Computed values

lithium niobium oxide (Li5NbO5) (C2/m, monoclinic), vacancy on the oxygen sublattice (VO), site 4i at 0.16 0 0.82, in the growth that favours it most / r2SCAN with HSE06 band edges (remark: further charges may be stable) / formation energy (charge +2, Fermi level at VBM) -6.42 eV / formation energy (charge +1, Fermi level at VBM) -2.60 eV / formation energy (charge 0, Fermi level at VBM) 1.85 eV
Ga2Te2Se (Cc) / r2SCAN+rVV10 / average volume per atom 29.5 Å3/atom